Ti3Sc4O12 (P-1, no. 2) by a search for hops corrected in HSE06 (with a learned potential, which alone relaxed some or all structures) (remark: here with no correction for the supercell's size) -> migration barrier for interstitial Cu along the easiest path, by HSE06 0.948 eV
CoFe8(2 1 1) (I4/mmm, no. 139) by r2SCAN -> surface energy 2.71 J/m²
ZnSr3ON2 (P4/mmm, no. 123) by HSE06 -> computed band gap 1.84 eV
Sm3Au3Sb4 (I-43d), (110) surface by r2SCAN -> surface energy 0.98 J/m²
double perovskite TiZnLa2O6 by r2SCAN (remark: without LO-TO splitting) -> top optical phonon 700 cm⁻¹
CaCrO4 (I41/amd) by HSE06 -> net moment 0.00 μB per atom
alpha-V2O5 by r2SCAN+U -> net moment 0.00 μB per atom
Ru2BaGe2 (I4/mmm, no. 139) by r2SCAN -> mean energy of a set of vacancies 2.47 eV